First-principles data

| Formula | Method | Remark | Energy of Ni in the substitutional position above its ground-state configuration there [eV] | Energy of substitutional Ni paired with an Rh-site vacancy, relative to the lowest-energy Ni state there [eV] | Energy penalty for Ni as an interstitial or interstitialcy relative to its most stable state there [eV] |
|---|---|---|---|---|---|
| grain-boundary diffusion of Ni along the Σ11 (113)[1-10] symmetric tilt boundary of fcc Rh | GGA-PBEsol | the same calculation in r2SCAN missed its lab check | 0.00 | 1.74 | 2.50 |